{"formula": "SiCl2CH2CHCH2 adsorbed on Ni-terminated δ-Ni2Si(100) (axes b < a < c)", "xc": "rev-vdW-DF2", "net Bader charge on the adsorbate [e]": -0.12, "work function change on adsorption (one adsorbate per 1.05 nm²) [eV]": -0.11, "highest harmonic wavenumber of the adsorbate [cm-1]": 3111}
{"formula": "CCCC on Mo(110)", "xc": "rev-vdW-DF2", "net Bader charge on the adsorbate [e]": -2.26, "work function change on adsorption (one adsorbate per 1.12 nm²) [eV]": 0.15, "highest harmonic wavenumber of the adsorbate [cm-1]": 1414}
{"formula": "SiHN(CH₃)₂ on the Si-terminated (021) facet of TiSi₂ in the C49 structure (axis convention a < c < b)", "xc": "rev-vdW-DF2", "net Bader charge on the adsorbate [e]": -0.36, "work function change on adsorption (one adsorbate per 1.36 nm²) [eV]": -0.75, "highest harmonic wavenumber of the adsorbate [cm-1]": 3017}
{"formula": "SiMe3(NHSiMe3) adsorbed on Si(111), with one CH3 on each top Si atom", "case": "coverage 0.87 per nm², intact", "xc": "r2SCAN+rVV10", "net Bader charge on the adsorbate [e]": 0.00, "vacuum level shift on adsorption [eV]": -0.16}
{"formula": "EtCOOH adsorbed on hydroxylated anatase TiO2(001), with 4.7 terminal OH per nm²", "case": "molecular adsorption, coverage 0.78 nm⁻²", "xc": "r2SCAN+rVV10", "remark": "the real surface's reconstruction is left out", "net Bader charge on the adsorbate [e]": 0.05, "vacuum level shift on adsorption [eV]": -0.58}
{"formula": "NH₃(ads) on TiN(111) with oxygen termination (1 ML, next nitrogen sites) and an H:O ratio of 1:3 in the terminating layer, H being bound to O", "case": "molecular adsorption, coverage 1.08 nm⁻²", "xc": "r2SCAN+rVV10", "remark": "an idealized termination", "net Bader charge on the adsorbate [e]": 0.09, "work function change on adsorption [eV]": -0.62}
{"formula": "acetylacetone (enol) adsorbed on Ru(0001), with a full layer of H in fcc hollows", "case": "molecular adsorption, coverage 0.99 nm⁻²", "xc": "r2SCAN+rVV10", "net Bader charge on the adsorbate [e]": -0.01, "work function change on adsorption [eV]": -0.42}
{"formula": "adsorbed H atom on the bare (110) surface of GaSb", "case": "coverage of 0.63 nm⁻²", "xc": "r2SCAN+rVV10", "remark": "a self-trapped state could be lower; the gap nearly closes, so it's sensitive to the cell and method", "net Bader charge on the adsorbate [e]": -0.36, "vacuum level shift on adsorption [eV]": 0.22, "magnitude of the adsorbate's Hirshfeld spin moment [μB]": 0.00}
{"formula": "Mo((CH₃)₃CN) adsorbed on Si-terminated Mo₅Si₃(110)", "xc": "rev-vdW-DF2", "net Bader charge on the adsorbate [e]": -0.43, "work function change on adsorption (one adsorbate per 1.01 nm²) [eV]": -0.89, "highest harmonic wavenumber of the adsorbate [cm-1]": 3020}
{"formula": "Zr(NMe2)4 adsorbed on bare Ni(111)", "case": "molecular adsorption, coverage 1.20 nm⁻²", "xc": "r2SCAN+rVV10", "net Bader charge on the adsorbate [e]": 0.01, "work function change on adsorption [eV]": -1.77, "magnitude of the adsorbate's Hirshfeld spin moment [μB]": 0.02}
{"formula": "Mo(N(CH3)2) adsorbed on Si-terminated tetragonal MoSi2(112)", "xc": "rev-vdW-DF2", "net Bader charge on the adsorbate [e]": -0.47, "work function change on adsorption (one adsorbate per 1.24 nm²) [eV]": -0.69, "highest harmonic wavenumber of the adsorbate [cm-1]": 3014}
{"formula": "MeCHO adsorbed on bare Cu2O(111)", "case": "coverage 0.81 per nm², intact", "xc": "r2SCAN+rVV10", "remark": "distant slab atoms move, so it may depend on the cell's size; the surface is metastable, as it has a lower form", "net Bader charge on the adsorbate [e]": 0.04, "vacuum level shift on adsorption [eV]": -1.19}